- α-Al2O3, Tc_{Al}, ground-state structure at each charge state q: r²SCAN (remark: not checked against measurements) Ω_rel for q = -1 with EF at the valence-band maximum 9.6 Å³, relaxation volume at charge -1, Fermi level at the bottom of the conduction band 1.6 Å³